Computed values

Cd$_{3}$SnS$_{4}$ in I-42m, tetragonal
functional: DFT-LDA
heat of formation: -0.56 eV atom⁻¹